Computed values

With r²SCAN+rVV10, we obtain for ordered Sn2Te2.5S0.5 (No. 12) (remark: doubtful: the cell and its end members may not have kept one structure) a mixing energy relative to Sn2Te3 and Sn2S3 in the P-3m1 structure of 24.83 meV atom⁻¹.